TS2 for Hf–O cleavage in Hf(OH)$_{3}$-OHf(OH)$_{3}$ (HfO$_{2}$ cluster model) by F⁻ in water, 4 further explicit waters, etchant at 1 mol/L, a path on which the metal first binds the new group; at this point: Hf-O breaks
functional: B3LYP-D4/C-PCM
interatomic distance r(Hf-O) for the bond to the departing group: 2.944 Å
magnitude of the imaginary vibrational frequency: 59 1/cm

transition state in the aqueous cleavage of the Hf-O bond of HfF3-OSi(OH)3 (a cluster model of a silicate of Hf) by OH⁻, 3 further explicit waters, etchant at 1 mol/L, hydrolysis; at this point: Hf-O breaks
functional: B3LYP-D4/C-PCM
interatomic distance r(Hf-O) for the bond to the departing group: 3.238 Å
magnitude of the imaginary vibrational frequency: 74 1/cm

third transition state in the aqueous cleavage of the Hf-O bond of Hf(OSiH3)2(OH)-OSiH3 (a cluster model of a silicate of Hf) by HF with H3O⁺, 3 further explicit waters, etchant at 1 mol/L, its parts already together, a path on which the metal first binds the new group; at this point: Hf-O breaks
functional: B3LYP-D4/C-PCM
interatomic distance r(Hf-O) for the bond to the departing group: 2.998 Å
magnitude of the imaginary vibrational frequency: 77 1/cm

Hf(OH)$_{3}$-OHf(OH)$_{3}$ cluster model of HfO$_{2}$ in the second intermediate state of hafnium–oxygen bond scission by HF$_{2}$⁻ in water, 6 further explicit waters, etchant at 1 mol/L, a path on which the metal first binds the new group; at this point: with the bond whole and a new group other than water on the metal
functional: B3LYP-D4/C-PCM
interatomic distance r(Hf-O) for the bond to the departing group: 2.156 Å